Calculated properties

DFT-r2SCAN predicts that the silver bismuth oxide AgBi3O6 [P21/c] has a shear modulus of 28 GPa and a Young's modulus of 77 GPa.
DFT-r2SCAN predicts that the indium niobium sulfide InNbS2 [P-6m2] has a shear modulus of 33 GPa and a Young's modulus of 83 GPa.
DFT-r2SCAN predicts that the calcium scandium oxide Ca3Sc4O8 [C2/m] has a shear modulus of 87 GPa and a Young's modulus of 219 GPa.
r2SCAN+rVV10 gives the barium cerium arsenide BaCeAs2 [R-3m] a shear modulus of 32 GPa and a Young's modulus of 81 GPa.
r2SCAN+rVV10 predicts that As1 Ga3 S3 [Pmn21] has a shear modulus of 27 GPa and a Young's modulus of 68 GPa.
DFT-r2SCAN gives Al2 Ge1 Mg1 N4 [I-42m] a shear modulus of 109 GPa and a Young's modulus of 275 GPa.
DFT-PBEsol predicts that Pd2CuGa [I4/mmm] has a shear modulus of 63 GPa and a Young's modulus of 171 GPa.
r2SCAN+rVV10 predicts that Ca5 Li2 S8 Si4 [P-3m1] has a shear modulus of 37 GPa and a Young's modulus of 93 GPa.
DFT-r2SCAN gives the sodium tantalum oxide NaTaO3 [R3c] a shear modulus of 79 GPa and a Young's modulus of 199 GPa.
r2SCAN+D4 gives ordered GeSe0.75S0.25 [P-1] a shear modulus of 20 GPa and a Young's modulus of 48 GPa.
DFT-r2SCAN predicts that As2 Ga2 Ge1 [R3m] has a shear modulus of 49 GPa and a Young's modulus of 119 GPa.
DFT-r2SCAN gives As3 K1 Si2 [C2/c] a shear modulus of 21 GPa and a Young's modulus of 53 GPa.
DFT-r2SCAN gives the manganese cobalt boride Mn2CoB2 [Cmmm] a shear modulus of 162 GPa and a Young's modulus of 391 GPa.
DFT-r2SCAN gives the scandium technetium carbide Sc2Tc2C3 [C2/m] a shear modulus of 101 GPa and a Young's modulus of 255 GPa.
DFT-r2SCAN predicts that the titanium manganese boride Ti3MnB8 [P6/mmm] has a shear modulus of 239.7 GPa and a Young's modulus of 544 GPa.
DFT-r2SCAN predicts that Ge2 N7 Ti4 [P-3m1] has a shear modulus of 93 GPa and a Young's modulus of 223 GPa.
DFT-r2SCAN predicts that the lithium yttrium nitride Li2Y6N7 [R-3m] has a shear modulus of 94 GPa and a Young's modulus of 233 GPa.
DFT-r2SCAN predicts that MnFeNi2B4 [Pmm2] has a shear modulus of 152 GPa and a Young's modulus of 380 GPa.
DFT-r2SCAN gives Ge1 O5 Sr3 [P4/ncc] a shear modulus of 43 GPa and a Young's modulus of 101 GPa.
r2SCAN+U gives B4 Ga1 N1 O6 [F-43m] (NM calculation) a shear modulus of 184 GPa and a Young's modulus of 452 GPa.
DFT-r2SCAN gives Be2 La3 N11 P4 [P4bm] a shear modulus of 76 GPa and a Young's modulus of 191 GPa.
DFT-r2SCAN predicts that the terbium yttrium nitride Tb3YN2 [P63/mmc] has a shear modulus of 50 GPa and a Young's modulus of 124 GPa.
r2SCAN+rVV10 predicts that As1 Ru1 Se1 [P21/c] has a shear modulus of 99 GPa and a Young's modulus of 243 GPa.
r2SCAN+rVV10 gives Cs2Si2Te2Se3 [P213] a shear modulus of 4 GPa and a Young's modulus of 12 GPa.
DFT-r2SCAN gives C3 N5 Ti8 [R-3m] a shear modulus of 207 GPa and a Young's modulus of 499 GPa.
DFT-r2SCAN gives the barium gold germanide BaAu2Ge2 [I4/mmm] a shear modulus of 31 GPa and a Young's modulus of 81 GPa.
DFT-r2SCAN gives the Co-Ni-Ga compound CoNi2Ga7 [I4/mmm] a shear modulus of 53 GPa and a Young's modulus of 139 GPa.
r2SCAN+rVV10 predicts that the silver indium gallium selenide Ag3InGa2Se6 [I-4] has a shear modulus of 14 GPa and a Young's modulus of 38 GPa.
DFT-r2SCAN predicts that the palladium platinum selenide PdPtSe2 [Pmmm] has a shear modulus of 20 GPa and a Young's modulus of 55 GPa.
DFT-r2SCAN gives Cu2Ta3NbO11 [Cc] a shear modulus of 58 GPa and a Young's modulus of 158 GPa.
r2SCAN+D4 predicts that C4 S2 Ta5 [R-3m] has a shear modulus of 71 GPa and a Young's modulus of 175 GPa.
r2SCAN+U predicts that ordered Ba0.25Sr0.75MnO3 [Im-3m] has a shear modulus of 124 GPa and a Young's modulus of 304 GPa.